Calculated properties

Within PBEsol, BaCN<sub>2</sub> [R-3m] is found to have a calculated direct gap E<sub>g</sub>^dir of 3.83 eV.